Formula  Symmetry  Case  Functional  Surface energy [J/m2]
Ti3Cr2Ge3  P63/mcm  (10-10) surface  r²SCAN  1.56
Li3Sr2Bi(02-21)  R-3m, no. 166  -  r2SCAN+rVV10  0.49
Be5Ge2Si3N10(100)  I-4, no. 82  -  r²SCAN  3.11
CaCu5-type ThFe5(20-21)  -  -  r²SCAN  2.03
Ca2Rh6B  Fm-3m  (110) surface  GGA-PBEsol  1.85
Ca7Cd2Se3S6(01-16)  P-3m1, no. 164  -  r2SCAN+rVV10  0.58
Ta2Be17(10-11)  R-3m, no. 166  -  r²SCAN  2.68
LiGdHg14Be4Se20(1-20)  P1, no. 1  -  r2SCAN+rVV10  0.37
KCu2PaSe4(001)  C2/m, no. 12  -  r²SCAN  0.17
Ac2B15(0001)  R-3m, no. 166  -  r²SCAN  1.69
Fe13Pt3(013)  Amm2, no. 38  -  r²SCAN  2.28
Hf3SiO8(100)  P-43m, no. 215  -  r2SCAN+rVV10  1.91